| formula | space group | case | functional | result |
|---|---|---|---|---|
| Ca4MgIn3 | R-3m, no. 166 | substitutional Hg impurity at the In site (14-fold site), 1/12 substitution | PET-OMat-S (machine-learned potential) | ΔE_sub -0.07 eV |
| Zr5TiZn4 | P4/mmm | - | r2SCAN+rVV10 | electronic density of states near the Fermi level (within about 0.2 eV) 0.672 states/eV per atom |